Simulation summary

| formula | case | theory | remark | result |
|---|---|---|---|---|
| amorphous In2O3 | O atom (bonded to 3 In; 3.56 Å from the defect) at an O vacancy (charge +2; the missing O was bonded to 3 In; nearest metals In at 2.2 Å, In at 2.6 Å, In at 2.7 Å, In at 3.4 Å and In at 3.7 Å) | LAK on r²SCAN geometries | such values missed their lab check; a learned potential made the glass; includes a lasting rearrangement of the glass | nuclear quadrupole coupling constant C_Q of ¹⁷O 4.44 MHz |
| bare W(110) | surface W atom (bonded to 10 W, and to Al of the adsorbate; level with the adsorbate-free surface's top heavy atom; one of 3 alike) beside reacted AlMe3 (split into CH3Al (on W) and 2 × CH3 (on W)), coverage 0.88 per nm² | r²SCAN+rVV10 | other products may be lower | minimum bond distance r_min(W–W) 2.68 Å; largest bonded W–W distance 3.25 Å; bond length between surface W and adsorbate Al 2.61 Å |